- SnMnCu2SSe3 (Cm, monoclinic): r2SCAN+rVV10 mean atomic volume 22.5 Å3/atom
- WCaRaBaO6 (F-43m, cubic): r2SCAN+D3(BJ) (remark: doubtful) harmonic average of the effective mass of holes over crystal directions 2.105 m_0
- Ga3AlN2P2 (Cm): r²SCAN lowest optical-branch frequency at the BZ center (negative for an imaginary mode) 88.26 cm⁻¹
- AlGaTeS2 (Cmc2_1, orthorhombic): DFT-LDA (remark: doubtful) electron effective mass m* 0.30 m_0